Computed values

When the (11-20) facet of hexagonal AgC2Li (space group P-6m2, hexagonal) (slab thickness = 5.6 Å) is calculated with r²SCAN, the E_vac − E_VBM is 6.0 eV.
When the (100) facet of triclinic AuI7Pb2 (space group P-1, triclinic) (slab thickness = 12.9 Å) is calculated with HSE06, the E_vac − E_VBM is 6.5 eV.
When a two-dimensional structure of monoclinic titanium dibromide (space group C2/m, monoclinic) (1-layer-thick film) is calculated with r²SCAN+rVV10+SOC, the E_vac − E_VBM is 4.6 eV.
When the (001) surface of RbO4I (space group I41/a) (6.5 Å film) is calculated with MVS, the E_vac − E_VBM is 8.2 eV.
When the (010) facet of monoclinic CdHK2Sb (space group P2_1/m, monoclinic) (slab thickness = 4.8 Å) is calculated with mBEEF, the E_vac − E_VBM is 3.3 eV.
We ran HISS on the (010) facet of monoclinic ClF2GeRb (space group P2_1/m, monoclinic) (slab thickness = 15.0 Å) and found that its E_vac − E_VBM is 6.9 eV.
When a two-dimensional structure of monoclinic Sb5ScSe6Te3 (space group Cm, monoclinic) (layer count 2) is calculated with TM (remark: doubtful), the E_vac − E_VBM is 4.1 eV.
When the (101) surface of Sr2Sb2Te (space group I4/mmm) (4.2 Å film) is calculated with r²SCAN, the E_vac − E_VBM is 3.4 eV.
When a neutral vacant Sn site (Va_Sn) in a sheet of At4MgSn (36 atoms per supercell) is calculated with HISS, the E_vac − E_VBM is 6.0 eV.
We ran PBEsol+D3 on the (001) facet of tetragonal Br5InK4 (space group I4/m, tetragonal) (slab thickness = 13.1 Å) and found that its E_vac − E_VBM is 5.1 eV.
We ran HSE06 on the (010) facet of monoclinic Br5Na3Rb2 (space group C2/m, monoclinic) (slab thickness = 8.9 Å) and found that its E_vac − E_VBM is 6.3 eV.
We ran HISS on the (11-20) facet of rhombohedral As2BaLi4 (space group R-3m, rhombohedral) (slab thickness = 11.1 Å) and found that its E_vac − E_VBM is 4.1 eV.
We ran rVV10 on a thin (100)-oriented layer of Pb2S3Sn (~8 Å thick ({110} of the parent cubic lattice), outermost Pb replaced by Hg) and found that its E_vac − E_VBM is 5.2 eV.
When a two-dimensional structure of monoclinic S3Se5Sn3Ti (space group Pm, monoclinic) (1-layer-thick film) is calculated with LDA (remark: doubtful), the E_vac − E_VBM is 6.2 eV.
When the (100) facet of orthorhombic HfO8TiZr2 (space group Imm2, orthorhombic) (slab thickness = 10.1 Å) is calculated with HSE06 (remark: doubtful: a label or description may not fit the structure that was computed), the E_vac − E_VBM is 7.9 eV.
When the (11-20) facet of rhombohedral CKNO (space group R3m, rhombohedral) (slab thickness = 6.2 Å) is calculated with r²SCAN+rVV10, the E_vac − E_VBM is 5.6 eV.
When the (010) facet of monoclinic AlIn3N3P (space group Cm, monoclinic) (slab thickness = 7.1 Å) is calculated with r²SCAN, the E_vac − E_VBM is 4.5 eV.
When a two-dimensional structure of tetragonal ClFeO4W (space group P4/nmm, tetragonal) (layer count 2) is calculated with HISS (remark: not the ground state), the E_vac − E_VBM is 9.7 eV.
We ran SOGGA on a (10-11) film of ZrGe2O6 (about 12 Å thick (on the ordered crystal's own axes), with Se for the outermost O) and found that its E_vac − E_VBM is 6.0 eV.
When the (11-20) facet of trigonal CuS2Y (space group P3m1, trigonal) (slab thickness = 3.9 Å) is calculated with r²SCAN, the E_vac − E_VBM is 5.0 eV.
We ran HSEsol on the (100) facet of orthorhombic AsSbSr3 (space group Pmmn, orthorhombic) (slab thickness = 4.7 Å) and found that its E_vac − E_VBM is 3.0 eV.
When the (100) facet of orthorhombic cesium aluminum chloride (space group Pnma, orthorhombic) (slab thickness = 17.5 Å) is calculated with HSE06, the E_vac − E_VBM is 8.0 eV.
When a two-dimensional structure of monoclinic Cl4MoOTl (space group C2, monoclinic) (1-layer-thick film) is calculated with MS-PBEl, the E_vac − E_VBM is 6.3 eV.
We ran r²SCAN on the (11-20) facet of rhombohedral FrLuSe2 (space group R-3m, rhombohedral) (slab thickness = 4.1 Å) and found that its E_vac − E_VBM is 5.0 eV.
We ran r²SCAN on the (100) facet of tetragonal AgMgRbTe2 (space group I-4m2, tetragonal) (slab thickness = 13.4 Å) and found that its E_vac − E_VBM is 4.5 eV.
When the (100) facet of tetragonal BGeNaO4 (space group I-4, tetragonal) (slab thickness = 12.1 Å) is calculated with HSE06, the E_vac − E_VBM is 7.6 eV.
We ran LDA on a two-dimensional structure of GeS5Se5Sn4 (remark: doubtful) and found that its E_vac − E_VBM is 6.5 eV.
When the (101) facet of tetragonal Li4SSe (space group P4/mmm, tetragonal) (slab thickness = 10.0 Å) is calculated with LDA, the E_vac − E_VBM is 4.8 eV.
We ran HSE06 on the (11-20) facet of hexagonal AsLi6Sb (space group P-6m2, hexagonal) (slab thickness = 9.0 Å) and found that its E_vac − E_VBM is 4.3 eV.
When a two-dimensional structure of monoclinic AlCl6Co (space group C2, monoclinic) (layer count 3) is calculated with HSE06, the E_vac − E_VBM is 8.5 eV.
When a sheet of In2Ga2SSe3 (space group Pm) (1 layer) is calculated with mTASK (remark: doubtful), the E_vac − E_VBM is 6.3 eV.
We ran HSE12s on the (11-20) facet of trigonal BaBi2Li2Sr (space group P-3m1, trigonal) (slab thickness = 4.9 Å) and found that its E_vac − E_VBM is 3.3 eV.